Calculated properties

In3P2Sb [P3m1], neutral P on the Sb site (site 1 of 2), pure-element reservoirs, 48-atom supercell by vdW-DF2 (remark: doubtful: it includes the strain energy of another functional's geometry) -> formation energy -1.20 eV
Cs3RbNa2As2 [P3m1], (11-20) surface, 5.4 Å film by MS-B86bl -> electron affinity 1.46 eV
CsCl-type FeAl, substitutional Os impurity at the Fe site, 1 in every 16 substituted by r²SCAN (remark: doubtful: it includes the strain energy of another functional's geometry) -> substitution energy -1.76 eV
HfZrO4 [Pc], (010) surface, 15.1 Å film by r²SCAN -> ionization potential 7.38 eV